Ru(10-11): cyclo[C(CCH2)CHCH(O)CHCH]* → cyclo[C(CCH)CHCH(O)CHCH]* + H* by r²SCAN+rVV10//rev-vdW-DF2 (remark: not checked against measurements) -> reaction energy at infinite separation of the adsorbed species -0.47 eV
reaction Cu(CF3C(O)CC(CF3)O)(hfac)* → Cu(hfac)* + CF3C(O)CC(CF3)O* on Cu(111), hfac: hexafluoroacetylacetonate by rev-vdW-DF2 (remark: this method puts whole depositions too far uphill) -> reaction energy at infinite separation of the adsorbed species 0.06 eV
amorphous SiO2 surface with an OH density of 4.1 nm⁻², reaction [CHO2]* + Ru(tmm)(CO)3 → [CHO2]Ru(tmm)(CO)2* + CO (Ru(tmm)(CO)3 = tricarbonyl(trimethylenemethane)ruthenium) at a full inhibitor layer of HCOOH (bound by HCOOH + OH* → CHO2* + H2O; 4.1 per nm²), less one molecule per cell,, 1.45 nm² surface unit cell by ωB97M-V//r²SCAN+rVV10 (remark: not checked against measurements; one patch of a glass that a learned potential made; the slab has a lower form) -> ΔE_rxn (separated reactants → adsorbed products) 0.42 eV, reaction energy between isolated reactants and isolated products 0.56 eV
the reaction CpH* → (Cp)* + H* on Al/Sc-terminated Al3Sc(111) by r²SCAN+rVV10//rev-vdW-DF2 (remark: not checked against measurements) -> reaction energy at infinite separation of the adsorbed species -0.86 eV